Computed values

## rhombohedral LaAlO3 (R-3c), Mg on Al's site next to Sr on La's site
HSE06 results
remark: the host may rearrange around Mg_Al–Sr_La(+2); the host may rearrange around Mg_Al–Sr_La(+1); a level of Mg_Al–Sr_La may be missing
(2+/+) charge transition level above the VBM: 0.12 eV
(2+/+) charge transition level below the CBM: 5.34 eV